{"formula": "Rb3CmO4", "sg": "P2/c", "xc": "r²SCAN shifted to the HSE06 gap", "theoretical optical absorption onset relative to E_g [eV]": 0.04, "photon energy hν at the 10 per micron onset of direct absorption [eV]": 3.05, "direct optical absorption coefficient α at λ = 589 nm [per μm]": 3.1, "η_max of an ideal 0.5 μm thick solar cell (direct transitions only) [%]": 26.2}